First-principles data

compound & symmetry & system & theory & remark & result \\
\hline
MgO & Fm-3m & interstitial Ag & DD-RSH-CAM & - & distance from the Ag atom to its nearest neighbour, O (charge +3) 1.86 Å; distance from the Ag atom to its nearest neighbour, O (charge +2) 1.91 Å; distance from the Ag atom to its nearest neighbour, O (charge +1) 2.01 Å; distance from the Ag atom to its nearest neighbour, O (charge 0) 2.18 Å; distance from the Ag atom to its nearest neighbour, O (charge -1) 2.27 Å \\
monoclinic gallium sesquioxide & - & $\mathrm{Ag_{Ga}}$, Wyckoff letter i, multiplicity 4, bonded to 6 O, mean bond length 2.00 Å & DD-RSH-CAM & this charge state isn't settled & distance from the Ag atom to its nearest neighbour, O (charge +2) 1.96 Å; displacement of the Ag atom from the lattice site (charge +2) 0.07 Å; distance from the Ag atom to its nearest neighbour, O (charge +1) 1.96 Å; displacement of the Ag atom from the lattice site (charge +1) 0.04 Å; distance from the Ag atom to its nearest neighbour, O (charge 0) 2.06 Å; displacement of the Ag atom from the lattice site (charge 0) 0.02 Å \\
IGZO & R3m & $\mathrm{Ag_{i}}$ & HSE06 & - & distance from the Ag atom to its nearest neighbour, O (charge +3) 2.15 Å; distance from the Ag atom to its nearest neighbour, O (charge +2) 2.12 Å; distance from the Ag atom to its nearest neighbour, O (charge +1) 2.23 Å \\
rutile titanium(IV) oxide & P4$_{2}$/mnm & $\mathrm{Ag_{i}}$ & DD-RSH-CAM & the guest may have taken a host atom's site & distance from the Ag atom to its nearest neighbour, O (charge +2) 1.98 Å \\
alpha-aluminum(III) oxide & - & $\mathrm{Ag_{i}}$ & DD-RSH-CAM & - & distance from the Ag atom to its nearest neighbour, O (charge -1) 2.20 Å \\
wurtzite zinc monoxide & P6$_{3}$mc & $\mathrm{Ag_{Zn}}$ & r2SCAN & this charge state isn't settled & distance from the Ag atom to its nearest neighbour, O (charge +1) 2.16 Å; displacement of the Ag atom from the lattice site (charge +1) 0.03 Å \\
HfO2 & Pca21 & interstitial Ag & HSE06 & - & distance from the Ag atom to its nearest neighbour, O (charge +3) 1.92 Å; distance from the Ag atom to its nearest neighbour, O (charge +2) 1.99 Å; distance from the Ag atom to its nearest neighbour, O (charge +1) 2.09 Å; distance from the Ag atom to its nearest neighbour, O (charge -1) 2.27 Å \\
tetragonal rutile tin(IV) oxide & - & $\mathrm{Ag_{i}}$ & DD-RSH-CAM & - & distance from the Ag atom to its nearest neighbour, O (charge +3) 1.88 Å; distance from the Ag atom to its nearest neighbour, O (charge +2) 1.98 Å; distance from the Ag atom to its nearest neighbour, O (charge +1) 2.16 Å \\
disilicon dinitride oxide & Cmc2$_{1}$ & $\mathrm{Ag_{i}}$ & r2SCAN & this charge state isn't settled & distance from the Ag atom to its nearest neighbour, O (charge -2) 2.35 Å; distance from the Ag atom to its nearest neighbour, Si (charge -3) 2.49 Å \\
dizinc stannate & P4$_{1}$22 & $\mathrm{Ag_{Sn}}$ & r2SCAN & - & distance from the Ag atom to its nearest neighbour, O (charge +1) 2.03 Å; displacement of the Ag atom from the lattice site (charge +1) 0.06 Å; distance from the Ag atom to its nearest neighbour, O (charge 0) 2.03 Å; displacement of the Ag atom from the lattice site (charge 0) 0.04 Å; distance from the Ag atom to its nearest neighbour, O (charge -1) 2.15 Å; displacement of the Ag atom from the lattice site (charge -1) 0.01 Å \\
cubic yttrium sesquioxide & - & $\mathrm{Ag_{i}}$ & HSE06 & - & distance from the Ag atom to its nearest neighbour, O (charge +3) 2.21 Å; distance from the Ag atom to its nearest neighbour, O (charge +2) 2.22 Å; distance from the Ag atom to its nearest neighbour, O (charge +1) 2.37 Å \\